Simulation summary

Within DSH, ordered Mg0.5Zn0.5S0.5Se0.5 [R3m] (-2.4% biaxial strain in the (10-10) plane) is found to have a computed band gap of 3.70 eV.
Within EAM (force field), Ta2PtAl3 intermetallic [R-3m] (remark: doubtful: it relaxed to a cell whose proportions differ from the given one's by over 8%) is found to have a lowest optical phonon at the zone centre (negative if imaginary) of -46.93 cm⁻¹.
Within PBEsol, ordered SrSe0.5Te0.5 [R-3m] is found to have a computed band gap of 1.59 eV.
Li4AgI5 [R3m] was studied in PBEsol, where its mean electron effective mass equals 0.32 m_e.